DFT results

Q: What does r2SCAN+rVV10 give for CHF3 on a (2×2)-O overlayer at hcp hollows on Ru(0001), θ_O = 1/4 ML (coverage 0.99 × 10¹⁴ cm⁻², molecular state)?
A: The shortest bond from adsorbate F to surface Ru is 2.50 Å, the largest change in C-F bond length on adsorption is 0.037 Å and the largest change in C-H bond length on adsorption is -0.001 Å.